Computed values

At the HSE level, tetragonal GdPt$_{2}$Ge$_{2}$ (100) (P4/nmm) (8.5 Å thin film) (remark: doubtful: it includes the strain energy of another functional's geometry) shows a surface energy σ of 1.11 J/m^2.